Compound & Symmetry & System & experimental value & Theory & Remark & Result \\
\hline
GeSi2 & P3m1 & As substituting for Si (next to 3 Ge and 1 Si), 1 in 16 & - & MS2 & doubtful & total spin magnetic moment of the cell 0.310 μ_B; largest atomic spin magnetic moment 0.016 μ_B \\
(10$\bar{1}$0) wurtzite SiC surface & - & slab thickness 13.3 Å, H-passivated & bulk SiC (3C, F-43m): smallest direct gap = 5.8 eV (X5v-X1c critical point transition, assigned with band calculation, reflectivity) & DFT-PBE & - & calculated E$_{g}$^dir 2.946 eV \\
monoclinic Au$_{2}$As$_{3}$ & C2/m & - & - & DFT-r2SCAN & - & enthalpy of formation -0.06 eV/atom \\
tetragonal SiGe & I$\bar{4}$m2 & neutral $\mathrm{V_{Ge}}$ center (next to 4 Si), supercell of 30 atoms, under silicon-rich conditions & - & PET-OMat-S (machine-learned potential) & - & defect formation enthalpy ΔH$_{f}$ 3.53 eV \\
monoclinic WMoS$_{4}$ & Cm & sheet, 2 layers thick & - & HSE06@PBE & doubtful & ionization energy 5.56 eV \\
(101) tetragonal Zr$_{2}$Si surface & I4/mcm & d$_{slab}$ = 10.3 Å & - & RPBE & - & electronic density of states near the Fermi level (within about 0.2 eV) 0.769 states/eV per atom \\
paraguanajuatite (Bi$_{2}$Se$_{3}$) & - & sheet, 1 layer thick & - & r²SCAN+D3(BJ) & - & energy of cleavage 0.31 J/m^2 \\
monoclinic HfSn$_{3}$Zr$_{4}$S$_{16}$ & C2/m & - & - & DFT (LDA) & doubtful: it includes the strain energy of another functional's geometry & enthalpy of formation -1.19 eV/atom \\